DFT results

According to vdW-DF3-opt2, NiFe3Ti4 in Pmmm has a DOS within ~0.4 eV of EF of 0.817 states/eV per atom.
At the GAM level, a (101)-oriented slab of Co2Sr3O4Cl2 (~8 Å thick) shows a net magnetization of 0.45 Bohr magnetons per atom.
According to DFT-r2SCAN, a (010)-oriented OII-hafnium oxide surface (film thickness 6.6 Å) has a CBM depth below vacuum of 2.90 eV. In experiments on HfO2 (phase not stated), the electron affinity is 2.5 eV.
At the DFT-r2SCAN level, the point defect O_i[0] in La4N2O3 in C2/m (45-atom host supercell) shows a largest atomic shift in the host crystal of 0.166 Å.
According to DFT-r2SCAN, the (11-20) surface of BaNbRhO6 in P312 (5.3 Å film) has a maximum local spin moment of 0.000 μB.
At the rVV10 level, P substituting for S (1-fold site) in Bi2OS2 in P4/nmm (5% P) shows a total spin moment per cell of 1 μB and a maximum local spin moment of 0.461 μB.
At the PET-MAD-S 1.6 (machine-learned potential) level, a neutral Se-on-Ag antisite in YAgSeTe in Cmm2 (32-atom cell, from the pure elements) shows a ΔEf of 0.66 eV.
According to LAK, the point defect Re_W in WHfSi in Pnma (1/8 substitution) has a DOS within ~0.4 eV of EF of 0.395 states/eV per atom.
According to AM05, I substituting for Te in Pd6SnTe2 in P-62m (1 in 6) has a DOS within ~0.4 eV of EF of 0.417 states/eV per atom.
At the DFT (LDA) level, the (11-20) surface of Ca2AgAuAs2 in P-6m2 (6.6 Å film) (remark: doubtful) shows an E_vac − EF of 4.40 eV.
At the r2SCAN+D3(BJ) level, the point defect Si_As in arsenic telluride in P-1 (1/14 substitution) (remark: doubtful) shows a substitution energy of 0.29 eV.
At the AM05 level, TiHfNb4Ta4C10 in P2/m (remark: doubtful: it includes the strain energy of another functional's geometry) shows an E_form of -0.73 eV per atom.